{"formula": "Pd3PtGa", "sg": "No. 62", "xc": "r²SCAN", "resistivity–mean free path product along the worst axis [×10⁻¹⁶ Ω m²]": 17.9}
{"formula": "C36 TiCo2", "sg": "P63/mmc", "xc": "r²SCAN", "resistivity–mean free path product along the worst axis [×10⁻¹⁶ Ω m²]": 18.7, "spin polarization of the current [%]": 43}
{"formula": "Sc6Cu5Si", "sg": "No. 65", "xc": "r²SCAN", "resistivity–mean free path product along the worst axis [×10⁻¹⁶ Ω m²]": 20.1}
{"formula": "Hf2NiN", "sg": "Cmcm", "xc": "r²SCAN", "resistivity–mean free path product along the worst axis [×10⁻¹⁶ Ω m²]": 46.1}